bare Co(0001), surface Co atom (bonded to 9 Co, and to C of the adsorbate; level with the adsorbate-free surface's top heavy atom) beside intact adsorbed PhSH, coverage 1.19 per nm²
functional: PBEsol ΔSCF on r2SCAN+rVV10 geometries
remark: its lab check passed, but had no case like this; at best metastable, as a reacted form is lower; about the mean of a spin-split line
core-level Co 2p3/2 binding-energy shift (relative to the substrate's own line): -0.15 eV

c-BAs, Ti(B), net spin moment: 1 μB for charge 0, 2 μB for charge -1
functional: HSE06
remark: such values missed their lab check
emission width at 0 K (electron capture at charge 0): 0.07 eV
emission width at 0 K (hole capture at charge -1): 0.07 eV